AM05 gives AlNi2Si2 [P-3m1, no. 164] a density of states within about 0.4 eV of the Fermi energy of 0.295 states/eV per atom.
r²SCAN gives ordered RuSi0.5Ge0.5 [R-3m, no. 166] (4/4 superlattice) a density of states within about 0.4 eV of the Fermi energy of 0.190 states/eV per atom.